First-principles data

crystal & symmetry & system & functional & result \\
\hline
GeBi2SeTe3 & R3m, no. 160 & two-dimensional structure, layer count 1 & vdW-DF-C09 & formation energy -0.19 eV per atom \\
(010) NiPd2IrGe2 surface & P21/m, no. 11 & film 7.5 angstroms in thickness & PBE & surface energy 1.43 J/m² \\
(010) NbTaHfC3 surface & Imm2, no. 44 & film 6.7 angstroms in thickness & PBEsol & density of states within about 0.2 eV of the Fermi level 0.278 states/eV per atom \\
Co3PtPd2O6 & C2/m, no. 12 & - & LDA & formation energy -1.19 eV per atom \\